Q: What does TPSS give for MnFeB$_8$ (space group P2/m) (remark: doubtful: it includes the strain energy of another functional's geometry)?
A: The E$_{mix}$ (ref. MnB$_4$ and FeB$_4$, both Pnnm) is -3.035 meV atom⁻¹.